Computed values

Task: estimate the DFT-PBEsol result for the band of the bend of OH bonded to Si (the higher in wavenumber of 2 such; one mode per cell) at the reacting site after the step Ru(chd)(CO)3 → Ru(chd)(CO)2* + CO (chd = 1,3-cyclohexadiene) on α-cristobalite SiO2(101) with 4.9 single silanols per nm² (1.6 nm² cell) (remark: such values missed their lab check in r2SCAN+rVV10; the product may have lower forms).
Answer: harmonic frequency 983 cm^-1

Task: estimate the r2SCAN+rVV10 result for the band of the symmetric N-H stretch of NH2 bonded to Hf and Si (one mode per cell) at the reacting site after the step N-H* + Hf(NEtMe)4 → N-Hf(NEtMe)3* + HNEtMe on (2×1)-reconstructed Si(100) surface with each dimer capped by one NH2 and one H and all NH2 on the same side of the row (cell area 1.2 nm²) (remark: the product may have lower forms).
Answer: harmonic frequency 3391 cm^-1, anharmonic vibrational frequency in the Morse approximation 3230 cm^-1 and harmonic vibrational frequency upon H-to-D isotopic substitution 2453 cm^-1

Task: estimate the rev-vdW-DF2 result for the band of the C-C stretch of CH bonded to two C and Ru (mixed with the skeletal bend at CH bonded to two C and Ru; C-C stretch of CH2 bonded to two C; the lower in wavenumber of 2 such; one mode per cell) at the reacting site after the step Ru(chd)(CO)3 → Ru(chd)(CO)2* + CO (chd = 1,3-cyclohexadiene) on β-Si3N4(0001) with 6.0 NH2 and 6.0 NH per nm² (1.5 nm² cell) (remark: such values missed their lab check in r2SCAN+rVV10; the product may have lower forms).
Answer: harmonic frequency 989 cm^-1